{"compound": "reaction cyclo[CH2CH2CH2CHCH]* → cyclo[CH2CH2CHCHCH]* + H* on Si-terminated hexagonal MoSi2(10-11)", "method": "optB88-vdW//rev-vdW-DF2", "remark": "the same calculation in rev-vdW-DF2 missed its lab check; a much lower path may exist", "ETS − EIS, with the adsorbed reactant as initial state [eV]": 1.56, "transition-state energy referenced to the vapor-phase reactant [eV]": 0.11}
{"compound": "the reaction MoO2F2* → MoO2F* + F* on Mo(110) precovered with 23.2 B per nm²", "system": "1.12 nm² cell", "method": "optB88-vdW//rev-vdW-DF2", "remark": "the same calculation in rev-vdW-DF2 missed its lab check on clean surfaces' barriers", "ETS − EIS, with the adsorbed reactant as initial state [eV]": 0.27, "transition-state energy referenced to the vapor-phase reactant [eV]": -0.22}